Calculated properties

MACE-MPA-0 (machine-learned potential) gives Ba2RuBiO6 (space group Fm-3m) (remark: not the ground state) a Hill-averaged shear modulus G_H of 47.66 GPa, a Young's modulus (Voigt–Reuss–Hill average) of 126.7 GPa, a single-crystal elastic constant C11 of 222.2 GPa, a single-crystal elastic constant C12 of 74.88 GPa, a single-crystal elastic constant C44 of 35.35 GPa and a Poisson's ratio (Hill) of 0.330.
SevenNet-0 (machine-learned potential) gives Zn2GeVP4 (space group I-4) a Hill-averaged shear modulus G_H of 17.88 GPa, a Young's modulus (Voigt–Reuss–Hill average) of 49.15 GPa, a single-crystal elastic constant C11 of 83.20 GPa, a single-crystal elastic constant C12 of 56.39 GPa, a single-crystal elastic constant C13 of 55.60 GPa and a single-crystal elastic constant C33 of 85.06 GPa.
PET-OMat-S (machine-learned potential) gives Mg2Ni8ZnAu (space group P-4m2) a Hill-averaged shear modulus G_H of 59.23 GPa, a Young's modulus (Voigt–Reuss–Hill average) of 156.3 GPa, a single-crystal elastic constant C11 of 228.1 GPa, a single-crystal elastic constant C12 of 92.66 GPa, a single-crystal elastic constant C13 of 112.2 GPa and a single-crystal elastic constant C33 of 208.6 GPa.
MACE-MPA-0 (machine-learned potential) predicts that Y4O3 (space group I4/mmm) has a Hill-averaged shear modulus G_H of 54.99 GPa, a Young's modulus (Voigt–Reuss–Hill average) of 142.2 GPa, a single-crystal elastic constant C11 of 184.4 GPa, a single-crystal elastic constant C12 of 83.73 GPa, a single-crystal elastic constant C13 of 85.19 GPa and a single-crystal elastic constant C33 of 155.4 GPa.
DFT-HSE06 predicts that LaPdAs (space group I41md) has a Hill-averaged shear modulus G_H of 37.99 GPa, a Young's modulus (Voigt–Reuss–Hill average) of 101.2 GPa, a single-crystal elastic constant C11 of 159.6 GPa, a single-crystal elastic constant C12 of 63.02 GPa, a single-crystal elastic constant C13 of 68.74 GPa and a single-crystal elastic constant C33 of 185.1 GPa.
HSE12s gives BaYMn4P4 (space group P4/mmm) (at a pressure of 3 GPa) (remark: doubtful) a Hill-averaged shear modulus G_H of 31.29 GPa, a Young's modulus (Voigt–Reuss–Hill average) of 81.17 GPa, a single-crystal elastic constant C11 of 153.9 GPa, a single-crystal elastic constant C12 of 46.89 GPa, a single-crystal elastic constant C13 of 34.16 GPa and a single-crystal elastic constant C33 of 87.90 GPa.
PET-OMat-S (machine-learned potential) gives InAl3SbAs3 (space group P3m1) (keeping the GaAl3SbAs3 lattice) a Hill-averaged shear modulus G_H of 29.00 GPa, a Young's modulus (Voigt–Reuss–Hill average) of 76.56 GPa, a single-crystal elastic constant C11 of 111.1 GPa, a single-crystal elastic constant C12 of 54.29 GPa, a single-crystal elastic constant C13 of 42.64 GPa and a single-crystal elastic constant C33 of 137.0 GPa.
PET-OMat-S (machine-learned potential) predicts that Ru4AgPt3Al8 (space group I4/mmm) has a Hill-averaged shear modulus G_H of 90.78 GPa, a Young's modulus (Voigt–Reuss–Hill average) of 233.1 GPa, a single-crystal elastic constant C11 of 299.7 GPa, a single-crystal elastic constant C12 of 107.5 GPa, a single-crystal elastic constant C13 of 133.2 GPa and a single-crystal elastic constant C33 of 269.2 GPa.
MACE-MPA-0 (machine-learned potential) predicts that NbTa2W5 (space group Pm) has a Hill-averaged shear modulus G_H of 110.0 GPa, a Young's modulus (Voigt–Reuss–Hill average) of 295.1 GPa, a Poisson's ratio (Hill) of 0.342, an isotropic aggregate V_P of 5.186 km/s, a transverse wave speed c_T in a polycrystalline solid of 2.545 km/s and an elastic-constant Debye temperature T_D of 332.2 K.
MACE-MPA-0 (machine-learned potential) gives LiAgIn2Se4 (space group I-4) a Hill-averaged shear modulus G_H of 12.89 GPa, a Young's modulus (Voigt–Reuss–Hill average) of 34.28 GPa, a single-crystal elastic constant C11 of 43.70 GPa, a single-crystal elastic constant C12 of 27.42 GPa, a single-crystal elastic constant C13 of 29.40 GPa and a single-crystal elastic constant C33 of 42.38 GPa.
MACE-MPA-0 (machine-learned potential) predicts that La2Rh3Al (space group R-3m) has a Hill-averaged shear modulus G_H of 37.91 GPa, a Young's modulus (Voigt–Reuss–Hill average) of 102.1 GPa, a single-crystal elastic constant C11 of 168.7 GPa, a single-crystal elastic constant C12 of 63.72 GPa, a single-crystal elastic constant C13 of 81.16 GPa and a single-crystal elastic constant C33 of 220.5 GPa.
MACE-MPA-0 (machine-learned potential) gives CoAl2 (space group Fm-3m) a Hill-averaged shear modulus G_H of 45.80 GPa, a Young's modulus (Voigt–Reuss–Hill average) of 120.6 GPa, a single-crystal elastic constant C11 of 167.8 GPa, a single-crystal elastic constant C12 of 79.92 GPa, a single-crystal elastic constant C44 of 47.09 GPa and a Poisson's ratio (Hill) of 0.316.